crystal, space group, method, remark, highest zone-center phonon [cm⁻¹]
ordered Hf₀.₅Zr₀.₅N, No. 59, PET-OMat-S (machine-learned potential), without LO-TO splitting, 627